DFT results

Compound; Space group; Case; Method; Maximum first-shell bond length around palladium [Å]; out-of-plane strain normal to (100) [%]
Pd2B; Pnnm, no. 58; under biaxial strain of -3.6% in the (100) plane; r²SCAN; 2.136; 5.248